DFT results

| Compound | Symmetry | Theory | Remark | Energy relative to the composition-weighted average of La3AlN and Y3AlN in their Pm-3m forms [meV atom⁻¹] |
|---|---|---|---|---|
| tetragonal Al1 La2 N1 Y1 | P4/mmm, tetragonal | HSE06 | doubtful: it includes the strain energy of another functional's geometry | 26.25 |